First-principles data

[PBEsol+SOC] tetragonal NdPd2Sn2 (I4/mmm, No. 139), -1% [100] uniaxial strain: magnetic moment per atom = 0.71 Bohr magnetons per atom
[r2SCAN] scheelite-type GeO4Zr, -1.5% equibiaxial strain in (001), other strain components zero: computed band gap = 4.73 eV